Simulation summary

Compound, System, Method, Remark, Binding energy (positive if bound) relative to 2 separate atoms of interstitial H 5.4 Å into the amorphous SiO2 (Fermi level at the VBM of Si) [eV], Binding energy (positive if bound) relative to 2 separate atoms of interstitial H 5.4 Å into the amorphous SiO2 (Fermi level at mid-gap of Si) [eV], Binding energy (positive if bound) relative to 2 separate atoms of interstitial H 5.4 Å into the amorphous SiO2 (Fermi level at the CBM of Si) [eV]
O vacancy with added 2 H near the interface of SiO2 on Si(001) (model 3), distance from interface 1 into the amorphous SiO2: 1.8 Å, r²SCAN, one site in one model; its depth differs with its charge; not checked against measurements, 2.46, 3.22, 3.98